[PBEsol] Ca5PdAg4(101) slab in #123, slab thickness = 7.1 Å: surface energy γ = 0.8 J m-2
[HSE06] SrRuSn3 in I4mm, (100) surface, 4.8 Å film: theoretical band gap = 0.0 eV
[HSE06] TiFeP(10-10) slab in #189, slab thickness = 5.1 Å: electronic DOS in a window of about ±0.2 eV centered on the Fermi energy = 0.318 states/eV per atom, spin polarization near EF = -13.28 %, largest local magnetic moment (spin contribution) = 2.971 μ_B
[HSE06] YSi3 in I4/mmm, Lu substituting for Y (17-fold site), 1 in 8: electronic DOS in a window of about ±0.4 eV centered on the Fermi energy = 0.298 states/eV per atom
[PBEsol+DMFT] NiAu2 in C2/m: largest local d moment surviving at long times in the paramagnet = 0.394 μ_B, largest instantaneous d-electron local moment = 1.014 μ_B, quasiparticle mass renormalization = 2.365
[HSE06+D3(BJ)] ScHfTe4 in #10: theoretical band gap = 0.0 eV
[r²SCAN] Ba3Al2Ge2(100) slab in #71, slab thickness = 10.8 Å: surface energy γ = 0.8 J m-2
[PBEsol] Ga9Al6P3As10Te2 in #1, closely spaced dopants (remark: doubtful: a label or description may not fit the structure that was computed): defect–defect interaction energy (negative if attractive) = 0.125 eV
[r²SCAN] Si2CGe(110) slab in #42, slab thickness = 8.1 Å: surface energy γ = 1.3 J m-2
[r²SCAN] ordered Nb0.75Ta0.25CoSi in #25: electronic DOS in a window of about ±0.4 eV centered on the Fermi energy = 0.666 states/eV per atom, spin polarization near EF = -22.72 %, largest local magnetic moment (spin contribution) = 1.382 μ_B
[r²SCAN+rVV10] PbClI in P4/nmm, (100) surface, 7.1 Å film: electron affinity χ = 3.9 eV
[HSE06] Sc2SbTe(11-20) slab in #194, slab thickness = 8.2 Å (remark: doubtful: it includes the strain energy of another functional's geometry): surface energy γ = 0.9 J m-2
[HSE06] Mo3GeSi5(010) slab in #44, slab thickness = 14.4 Å (remark: doubtful: it includes the strain energy of another functional's geometry): surface energy γ = 3.1 J m-2
[MACE-MPA-0 (machine-learned potential)] hexagonal gadolinium indate, Ga substitutional on In (Ga_In), sublattice concentration 1/6: substitutional energy = -0.6 eV
[HSE06] HfZr3Al2C2 in P3m1, F substituting for C (next to 6 Zr), 1 in 8 (remark: doubtful: it includes the strain energy of another functional's geometry): substitutional energy = -1.0 eV
[PBE0] RbK2LaI6 in #146: theoretical max. energy gap near EF = 5.487 eV, theoretical occupied-unoccupied gap = 5.487 eV